{"compound": "α-quartz SiO2(0001) slab terminated with 9.7 fluorine atoms per nm²", "system": "etch step (*O)SiF3 + CF4(g) → *OCF3 + SiF4(g) (CF4 breaking the last Si-O back bond; once the site has reacted with 1 HF), 1.44 nm² cell", "method": "r²SCAN+rVV10", "remark": "one edge is a state of the slab's back", "E_LUMO − E_vac of the slab (after the step, any gaseous product desorbed) [eV]": -2.65}
{"compound": "W(110) slab, initially bare, with S surface coverage of 10.6 atoms per square nanometre", "system": "reaction H2S(g) → S(surface) + H2(g), 0.85 nm² cell", "method": "r²SCAN+rVV10", "remark": "this method missed its lab check", "integral reaction energy at this coverage, averaged from zero coverage [eV]": -2.52}